Simulation summary

tetragonal Cu2NiO4 (I41/a); r2SCAN+U; largest on-site spin moment (sphere-integrated): 1.70 μB
orthorhombic InTi5Zn6 (Immm); r2SCAN meta-GGA; largest on-site spin moment (sphere-integrated): 0.95 μB
TiCrGaC (P63mc); r2SCAN meta-GGA; largest on-site spin moment (sphere-integrated): 1.49 μB; min E(other magnetic orders) − min E(altermagnetic orders): -10 meV per magnetic atom
Ag4Ni3Sb2O10 (C2/m); r2SCAN+U; largest on-site spin moment (sphere-integrated): 1.69 μB
monoclinic O6Sr2VW (C2/m); r2SCAN+U; largest on-site spin moment (sphere-integrated): 1.49 μB; min E(other magnetic orders) − min E(altermagnetic orders): -14 meV per magnetic atom
Sc6Co2Au (Immm); r2SCAN meta-GGA; largest on-site spin moment (sphere-integrated): 0.71 μB
Co2HfGa (Fm-3m); r2SCAN meta-GGA; largest on-site spin moment (sphere-integrated): 1.21 μB
monoclinic CrNbTe5 (P21/m); r2SCAN+rVV10; largest on-site spin moment (sphere-integrated): 3.09 μB
RhV2S4 (C2/m); r2SCAN meta-GGA; largest on-site spin moment (sphere-integrated): 1.56 μB
KIrF5 (C2/c); r2SCAN meta-GGA; largest on-site spin moment (sphere-integrated): 0.49 μB; min E(other magnetic orders) − min E(altermagnetic orders): -0.6 meV per magnetic atom
monoclinic AgO4Pu (C2/m); r2SCAN+U; largest on-site spin moment (sphere-integrated): 1.64 μB
monoclinic Rb2Se5V (C2); r2SCAN+rVV10; largest on-site spin moment (sphere-integrated): 0.92 μB